With r²SCAN, we obtain for RuVN2 [P-6m2] a near-Fermi-level density of states (DOS, window half-width ≈ 0.2 eV) of 0.718 states/eV per atom, a Fermi-surface average of vF of 3.263 10⁵ m/s, a polarization-averaged intraband plasma energy of 5.073 eV, an unscreened plasma energy in the basal plane of 4.874 eV, an unscreened plasma frequency along c of 5.451 eV and a (ρλ)_avg over directions of 7.239 10⁻¹⁶ Ω m².
Calculations on YSi2 [P6/mmm] (on the lattice of YGa2) with GGA-PBEsol yield a near-Fermi-level density of states (DOS, window half-width ≈ 0.2 eV) of 0.620 states/eV per atom, a Fermi-surface average of vF of 6.686 10⁵ m/s, a polarization-averaged intraband plasma energy of 6.787 eV, an unscreened plasma energy in the basal plane of 7.486 eV, an unscreened plasma frequency along c of 5.109 eV and a (ρλ)_avg over directions of 8.160 10⁻¹⁶ Ω m².
Calculations on cubic AlCu2Mo [F-43m] with r²SCAN yield a near-Fermi-level density of states (DOS, window half-width ≈ 0.2 eV) of 0.492 states/eV per atom, a Fermi-surface average of vF of 4.116 10⁵ m/s, a spin polarization near the Fermi level of -9.91 % and a highest spin magnetic moment among all atomic sites of 1.736 μB.
Calculations on nickeline (AsNi) (under 8 GPa) with LDA yield a near-Fermi-level density of states (DOS, window half-width ≈ 0.2 eV) of 0.493 states/eV per atom and a Fermi-surface average of vF of 6.201 10⁵ m/s.
Calculations on hexagonal N3TaV2 [P-6m2] with LDA (remark: doubtful) yield a near-Fermi-level density of states (DOS, window half-width ≈ 0.2 eV) of 0.133 states/eV per atom.
With LDA, we obtain for trigonal AsGaInN [P3m1] a near-Fermi-level density of states (DOS, window half-width ≈ 0.2 eV) of 0.341 states/eV per atom.
Calculations on rhombohedral Sb ((0001)-plane biaxial strain: -1%) with r²SCAN (remark: doubtful: the k-mesh, or the interpolation on it, may be too coarse) yield a near-Fermi-level density of states (DOS, window half-width ≈ 0.2 eV) of 0.083 states/eV per atom.
With r²SCAN, we obtain for hexagonal CGeMo2 [P-6m2] a near-Fermi-level density of states (DOS, window half-width ≈ 0.2 eV) of 0.370 states/eV per atom, a Fermi-surface average of vF of 4.629 10⁵ m/s, a polycrystalline shear modulus in the Voigt-Reuss-Hill approximation of 151.3 GPa, an E_Hill of 379.2 GPa, an elastic stiffness coefficient c11 of 401.2 GPa and an elastic stiffness coefficient c12 of 160.2 GPa.
Calculations on tetragonal CCaGa [P4/nmm] with r²SCAN yield a near-Fermi-level density of states (DOS, window half-width ≈ 0.2 eV) of 0.767 states/eV per atom, a polarization-averaged intraband plasma energy of 4.010 eV, an unscreened plasma energy in the basal plane of 4.754 eV, an unscreened plasma frequency along c of 1.746 eV, a (ρλ)_avg over directions of 11.98 10⁻¹⁶ Ω m² and an in-plane ρ0 × λ (⊥ c) of 8.725 10⁻¹⁶ Ω m².
Calculations on trigonal Ag3Sn [P-3m1] with GGA-PBEsol yield a near-Fermi-level density of states (DOS, window half-width ≈ 0.2 eV) of 0.294 states/eV per atom, a Fermi-surface average of vF of 11.12 10⁵ m/s, a polarization-averaged intraband plasma energy of 8.261 eV, an unscreened plasma energy in the basal plane of 8.523 eV, an unscreened plasma frequency along c of 7.710 eV and a (ρλ)_avg over directions of 9.500 10⁻¹⁶ Ω m².
With GGA-PBEsol, we obtain for hexagonal CaCu5 [P6/mmm] a near-Fermi-level density of states (DOS, window half-width ≈ 0.2 eV) of 0.434 states/eV per atom, a polarization-averaged intraband plasma energy of 6.534 eV, an unscreened plasma energy in the basal plane of 5.690 eV, an unscreened plasma frequency along c of 7.958 eV, a (ρλ)_avg over directions of 9.255 10⁻¹⁶ Ω m² and an in-plane ρ0 × λ (⊥ c) of 11.44 10⁻¹⁶ Ω m².
With r²SCAN, we obtain for B2 AgMg [Pm-3m] ((110)-plane biaxial strain: +1.6%) a near-Fermi-level density of states (DOS, window half-width ≈ 0.2 eV) of 0.271 states/eV per atom, a Fermi-surface average of vF of 13.23 10⁵ m/s, a polarization-averaged intraband plasma energy of 8.561 eV, a (ρλ)_avg over directions of 9.359 10⁻¹⁶ Ω m² and an average in-plane stress (tensile positive) of 2.052 GPa.
Calculations on rock-salt LaP [Fm-3m] with PBEsol+SOC (remark: doubtful) yield a near-Fermi-level density of states (DOS, window half-width ≈ 0.2 eV) of 0.110 states/eV per atom.
Calculations on TaSiC2 [P3m1] with LDA yield a near-Fermi-level density of states (DOS, window half-width ≈ 0.2 eV) of 0.498 states/eV per atom and a Fermi-surface average of vF of 3.307 10⁵ m/s.
With GGA-PBE, we obtain for A15 Mo3Ga [Pm-3n] (on the lattice of Mo3Al) a near-Fermi-level density of states (DOS, window half-width ≈ 0.2 eV) of 0.475 states/eV per atom.
Calculations on cubic Bi2Cs [Fd-3m] with LDA (remark: doubtful) yield a near-Fermi-level density of states (DOS, window half-width ≈ 0.2 eV) of 0.323 states/eV per atom.